Calculated properties

crystal & space group & system & method & remark & result \\
\hline
Ni$_8$PdPt$_6$ & C2/m, #12 & neutral V$_\text{Ni}$ center (site 1 of 3), 30-atom cell, chemical potentials of the pure elements & HSE06 & doubtful: it includes the strain energy of another functional's geometry & formation energy E$_f$ 1.51 eV \\
GaMnMoC & P6$_3$mc, #186 & neutral V$_\text{Mo}$ center, 32-atom host supercell & PBEsol+DMFT & - & long-time d-shell moment in the paramagnet (maximum over sites) 1.957 Bohr magnetons; largest unscreened (instantaneous) d-shell local moment 2.624 Bohr magnetons \\
Al$_4$CuTi$_5$ (101) & P4/mmm, #123 & 11.1 Å slab & PBEsol & - & work function 3.82 eV \\
SnPb$_4$Te$_5$ & I4/mmm, #139 & - & PBEsol & without LO-TO splitting & highest optical phonon frequency at Γ 112 1/cm \\
Zr$_3$HfCN$_3$ & P4mm, #99 & neutral Zr$_\text{Hf}$ center, 32-atom host supercell & r²SCAN & - & average outward breathing displacement of the defect's nearest neighbours 0.032 Å; maximum atomic displacement in the host lattice 0.037 Å \\
CuAg$_2$PS$_4$ & I$\bar{4}$, #82 & - & r²SCAN & - & hole conductivity effective mass (directional harmonic mean) 0.892 m_e \\
Ga$_6$HfSc & P4/mmm, #123 & neutral V$_\text{Ga}$ center (next to 8 Ga and 4 Hf), 32-atom host supercell & PBEsol & - & N(E) within ~0.4 eV of E$_F$ 0.333 states/eV per atom \\
Gd$_4$Ba$_3$O$_9$ & R3, #146 & - & r²SCAN & - & max. atomic spin moment m$_s$ 6.909 Bohr magnetons \\
Co7Cu3 & Amm2 & - & r²SCAN & - & volumetric mass density 9.136 g/cm³; average nearest-neighbor distance 2.456 Å; cell length a 4.047 Å; unit-cell edge length b 2.481 Å; length of lattice vector c 21.84 Å; mean nearest-neighbour (NN) distance of copper for a coordination number of 10 2.500 Å \\
NaSr4B3N6 & Im-3m & neutral N vacancy, 28-atom cell & SCAN+rVV10 & - & computed largest E$_g$ near the Fermi energy 2.572 eV; computed occupied-unoccupied gap 0.000 eV \\
BiY$_4$Mg$_3$ (11$\bar{2}$0) & R$\bar{3}$m, #166 & 8.0 Å slab & HSE06 & doubtful: it includes the strain energy of another functional's geometry & specific surface energy 0.88 J/m^2 \\
Ca2PtP & Amm2 & - & PBEsol & - & cell volume per atom 22.4 Å^3/atom \\
BiAu$_2$Pd$_2$ (100) & P4/mbm, #127 & 3.6 Å slab & r²SCAN & - & work function 4.79 eV \\
Sn$_3$ZnMg$_4$ (110) & P4/mmm, #123 & 9.1 Å slab & r²SCAN & doubtful & N(E) within ~0.2 eV of E$_F$ 0.246 states/eV per atom \\
La2LuScO6 & P-6m2 & (11-20) surface, 7.5 Å film & PBEsol & - & VBM depth below vacuum 4.57 eV \\
ZnCd$_2$SSe$_2$ & P3m1, #156 & - & HSE06 & - & cell volume per atom 25.8 Å^3/atom \\